DFT results

Within HSE06, a neutral vacancy on the phosphorus sublattice (V<sub>P</sub>) (next to 3 Al and 1 In) in AlIn<sub>2</sub>P<sub>3</sub> (No. 156) (24 atoms per supercell) is found to have a calculated widest gap near the Fermi level of 0.504 eV and a calculated gap between filled and empty levels of 0.000 eV.